Computed values

[v2-sregTM] tetragonal Mo5Nb2Ta (space group I4/mmm), lattice fixed to that of TaW2Mo5: electronic DOS in a window of about ±0.2 eV centered on the Fermi energy = 0.500 states/eV per atom
[MACE-MPA-0 (machine-learned potential)] Au3Zn (space group P-6m2): lowest zone-center optical phonon frequency (negative if imaginary) = 35.50 cm^-1
[PBEsol] tetragonal Au2IrMg3 (space group P4/mmm) (remark: without LO-TO splitting): highest phonon wavenumber at q = 0 (without LO–TO splitting) = 322 cm^-1
[HSEsol] rhombohedral AlAsSZn (space group R3m), +3% isotropic strain within the (10-10) plane: calculated band-gap energy = 1.7 eV
[LDA] trigonal AuCoCuSn (space group P3m1): E_form = 0.1 eV per atom
[PBEsol] hexagonal CuZnZr (space group P-6m2): V/N = 15 Å^3/atom
[r2SCAN] orthorhombic AuCsSe2Zn (space group Cmme), +3.38% [001]/[100] shear strain (remark: without LO-TO splitting): highest phonon wavenumber at q = 0 (without LO–TO splitting) = 227 cm^-1
[PBEsol] orthorhombic MoTaW4 (space group Cmmm): E_form = -0.1 eV per atom
[HISS] cubic MgO4Pb3 (space group P-43m) (remark: without LO-TO splitting): highest phonon wavenumber at q = 0 (without LO–TO splitting) = 467 cm^-1
[LDA] CdGaAsSe (space group R3m) (remark: doubtful: it includes the strain energy of another functional's geometry): E_form = -0.4 eV per atom
[r2SCAN+D3(BJ)] orthorhombic BaCaF4 (space group Cmcm) (remark: doubtful): orientationally averaged effective hole mass (harmonic average) = 4.458 m0
[HSE06] trigonal LaO6TaZr (space group P-31c): calculated band-gap energy = 5.9 eV